First-principles data

compound, system, functional, remark, "Arrhenius activation energy E_a with the adsorbed state as initial state, T = 250 °C [eV]", "log10 of the forward prefactor in s⁻¹ at 250 °C, with the adsorbed state as the initial state", "log10 k_fwd (k_fwd in s⁻¹, adsorbed reactant) at 250 °C", common logarithm of the rate coefficient for the reverse process (per second) at 250 °C, log10 of the reaction probability at 250 °C
amorphous SiO2 film surface with an areal OH density of 4.1/nm², "reaction O-H* + Hf(NMe2)4 → O-Hf(NMe2)3* + HNMe2 (Hf(NMe2)4 = tetrakis(dimethylamido)hafnium) at a full inhibitor layer of acetic acid (bound by AcOH + OH* → C2H3O2* + H2O; 3.4 per nm²), less one molecule per cell,, at a gas pressure of 10 Pa, in a 1.45 nm² simulation cell", transition-state theory on r²SCAN+rVV10, "not checked against measurements; from a constrained structure, not a true saddle; one patch of a glass that a learned potential made; the slab has a lower form; with estimated vibrations", 0.11, 13.1, 12.0, -1.4, -1.6